First-principles data

At the revPBE level, B2 AuZn in Pm-3m (remark: doubtful) shows a Fermi-surface average of vF of 15.18 10⁵ m/s.